First-principles data

crystal; space group; system; theory; remark; result
CsOsF6; R-3m; -; AM05; -; magnetization M 0.38 μB/atom
(100) Mg2InBi surface; Pmmn; 13.3 Å thick film; r2SCAN+D4+SOC; doubtful: the cells may differ in a second way, such as a distortion that only some of them made, so their differences needn't come from the stated change; density of states within about 0.2 eV of the Fermi energy 0.408 states/eV per atom
(100) AgAl surface; C2/m; 8.2 Å thick film; hybrid DFT (HSE06); doubtful; density of states within about 0.2 eV of the Fermi energy 0.263 states/eV per atom
Pd2Te2SeS; P21; (100) surface, 18.3 Å film; DFT-PBEsol; -; "average nearest-neighbor distance 2.437 angstrom; vertical distance between the film's topmost and bottommost nuclei 17.77 angstrom; min. internuclear distance 2.290 angstrom"
CuRh2Sn2; Pmma; neutral Cu on the Rh site (11-fold site), 30-atom supercell; DFT-PBEsol; -; density of states within about 0.4 eV of the Fermi energy 0.432 states/eV per atom
Sr3Sn2O7; Cmcm; As at the O position (site 1 of 4), site fraction 1/28; r2SCAN+rVV10; -; "net spin magnetic moment per cell 1 μB; highest spin moment of any atom 0.435 μB"
(001) Pd2Te surface; I4/mmm; 16.5 Å thick film; vdW-DF3-opt2; -; surface energy 1.41 J m⁻²
NiSnBi; -; (11-20) film, about 8 Å thick (on the ordered crystal's own axes), with In for the outermost Sn; optPBE-vdW; -; E_vac − EF 4.52 eV
(010) Ba2Se3 surface; P-1; 9.8 Å thick film; r2SCAN+SOC; -; VBM depth below vacuum 3.90 eV
HgZn2Te3; I-4m2; (100) surface, 8.8 Å film; DFT (LDA); -; electron affinity χ 4.17 eV
Pt2GaSi; P21/m; neutral Ga on the Si site, 32-atom supercell, elemental reference states; r2SCAN+SOC; doubtful: it includes the strain energy of another functional's geometry; formation enthalpy 0.13 eV
(311) L12 Ni3In surface; -; 6.7 Å thick film; hybrid DFT (HSE06); -; "density of states within about 0.2 eV of the Fermi energy 0.266 states/eV per atom; near-EF spin polarization -12.10 %; highest spin moment of any atom 0.993 μB"
Al8Ge; I4/mmm; neutral Ge on the Al site (next to 11 Al and 1 Ge), 27-atom supercell; DFT (r2SCAN); doubtful; density of states within about 0.4 eV of the Fermi energy 0.405 states/eV per atom
Ba2MnB2O6; C2/m; -; r2SCAN+rVV10; not the ground state; highest spin moment of any atom 4.417 μB
(11-20) PbSnSSe surface; R3m; 10.5 Å thick film; DFT-PBEsol; doubtful: the cells may differ in a second way, such as a distortion that only some of them made, so their differences needn't come from the stated change; electron affinity χ 3.92 eV
Ni6Zn2Ge; P-62m; -; hybrid DFT (HSE06); -; computed electronic band gap 0.00 eV
Ti4RuCoCu2; P4mm; -; DFT-PBEsol; -; computed electronic band gap 0.00 eV
Y2PtGa2; -; slab cut parallel to the (010) plane, thickness: approx. 8 Å, indexing: ordered cell, substitution: Al for outermost Ga; hybrid DFT (HSE06); -; computed electronic band gap 0.00 eV
TiIrCo4; F-43m; -; WC; doubtful: it includes the strain energy of another functional's geometry; E_form -0.23 eV/atom
Sc3Zn4Si2; P31m; In at the Si position, site fraction 1/6; DFT-PBEsol; -; substitution energy E_sub 1.14 eV
Ba3Ti3PO8; Cm; small pair separation; DFT-PBEsol; doubtful; computed maximum gap around the Fermi energy 0.363 eV
(010) TiAg2Cu3Al4 surface; Cm; 6.2 Å thick film; optPBE-vdW; -; density of states within about 0.2 eV of the Fermi energy 0.508 states/eV per atom
NbS; P-3m1; Mn at the Nb position, site fraction 1/18; DFT-PBEsol; -; substitution energy E_sub 1.09 eV
(100) BaAu2GaAl surface; I-4m2; 4.5 Å thick film; r2SCAN+D3(BJ)-ATM+SOC; -; surface energy 1.03 J m⁻²